r2SCAN meta-GGA gives NiRh2Pd [P4/mmm] an absorption cross section per unit volume of a small sphere in water from 400 to 700 nm of 10 μm²/μm³ and an absorption cross section per unit volume of a small sphere in water from 700 to 1350 nm of 2.4 μm²/μm³.
r2SCAN meta-GGA predicts that SrCuAl3 [No. 107] has an absorption cross section per unit volume of a small sphere in water from 400 to 700 nm of 15 μm²/μm³ and an absorption cross section per unit volume of a small sphere in water from 700 to 1350 nm of 6.9 μm²/μm³.
r2SCAN meta-GGA gives PdPt2Al2 [P4/mbm] an absorption cross section per unit volume of a small sphere in water from 400 to 700 nm of 21 μm²/μm³ and an absorption cross section per unit volume of a small sphere in water from 700 to 1350 nm of 5.6 μm²/μm³.
r2SCAN meta-GGA gives Sc8Ni2Ir [No. 12] an absorption cross section per unit volume of a small sphere in water from 400 to 700 nm of 14 μm²/μm³ and an absorption cross section per unit volume of a small sphere in water from 700 to 1350 nm of 5.4 μm²/μm³.